[PBEsol (partly with r2SCAN force constants) + T-matrix] β-Ga₂O₃ [C2/m], Cd atom occupying a Ga lattice site, octahedrally coordinated Ga site, q = -1 (remark: not checked against measurements; the defect's scattering is probably a little low; a charged defect's resonance can depend on the cell's size): lowest resonant phonon-scattering frequency, sharp or broad, from the scattering phase shifts = 2.4 THz
[PBEsol (partly with r2SCAN force constants) + T-matrix] cassiterite (SnO₂), La atom occupying a Sn lattice site, charge state -1 (remark: not checked against measurements; the defect's scattering is probably a little low; a charged defect's resonance can depend on the cell's size): lowest resonant phonon-scattering frequency, sharp or broad, from the scattering phase shifts = 1.1 THz
[PBEsol (partly with r2SCAN force constants) + T-matrix] C [Fd-3m], Nb on C's site, charge -1, 2 unpaired electrons (remark: not checked against measurements; leaves out scattering by the defect's spin or reorientation; from a small supercell, whose images affect the defect strongly): lowest resonant phonon-scattering frequency, sharp or broad, from the scattering phase shifts = 4.7 THz
[r2SCAN + T-matrix] 3C-SiC [F4̄3m], Li atom occupying a C lattice site, relaxed off-site Li, interstitial–vacancy-like configuration, defect charge +3 (remark: not checked against measurements; the defect's scattering is probably a little low; a charged defect's resonance can depend on the cell's size): lowest resonant phonon-scattering frequency, sharp or broad, from the scattering phase shifts = 5.8 THz
[r2SCAN + T-matrix] α-BeO, C atom occupying a Be lattice site, relaxed off-site C, interstitial–vacancy-like configuration, defect charge -4 (remark: not checked against measurements; the defect's scattering is probably a little low; a charged defect's resonance can depend on the cell's size): lowest resonant phonon-scattering frequency, sharp or broad, from the scattering phase shifts = 5.8 THz
[r2SCAN + T-matrix] GaInZnO₄ [R3m], Mg in an interstitial position, ordered model, q = +2 (remark: not checked against measurements; the defect's scattering is probably a little low; a charged defect's resonance can depend on the cell's size; the real, disordered material conducts heat much less well): lowest resonant phonon-scattering frequency, sharp or broad, from the scattering phase shifts = 2.6 THz
[r2SCAN + T-matrix] monoclinic ZrO₂, zirconium monovacancy (V_Zr), charge state -4 (remark: not checked against measurements; the defect's scattering is probably a little low; a charged defect's resonance can depend on the cell's size; the change in the bonds probably reaches beyond the atoms calculated; the host's anharmonic force constants fit less well than usual; a lower structure may have been missed; this charge state may not be the stable one): lowest resonant phonon-scattering frequency, sharp or broad, from the scattering phase shifts = 2.6 THz
[r2SCAN + T-matrix] BN [F4̄3m], Si in an interstitial position, charge state +2 (remark: not checked against measurements; the defect's scattering is probably a little low; a charged defect's resonance can depend on the cell's size): lowest resonant phonon-scattering frequency, sharp or broad, from the scattering phase shifts = 4.5 THz
[PBEsol (partly with r2SCAN force constants) + T-matrix] wurtzite ZnO, Y atom occupying a Zn lattice site, charge state +1 (remark: not checked against measurements; the defect's scattering is probably a little low; a charged defect's resonance can depend on the cell's size): lowest resonant phonon-scattering frequency, sharp or broad, from the scattering phase shifts = 1.7 THz
[HSE06 (partly with r2SCAN force constants) + T-matrix] monoclinic HfO₂, Nb atom occupying a Hf lattice site, charge state +1 (remark: not checked against measurements; the defect's scattering is probably a little low; a charged defect's resonance can depend on the cell's size; the host's anharmonic force constants fit less well than usual): lowest resonant phonon-scattering frequency, sharp or broad, from the scattering phase shifts = 6.4 THz
[PBEsol (partly with r2SCAN force constants) + T-matrix] Si-I, Ni in an interstitial position, zero net charge (remark: not checked against measurements; rough, as an atom is too loosely held to be harmonic): lowest resonant phonon-scattering frequency, sharp or broad, from the scattering phase shifts = 1.6 THz
[HSE06 (partly with r2SCAN force constants) + T-matrix] cubic BAs [F-43m], interstitial Mg, charge +2 (remark: not checked against measurements; from a small supercell, whose images affect the defect strongly): lowest resonant phonon-scattering frequency, sharp or broad, from the scattering phase shifts = 8.0 THz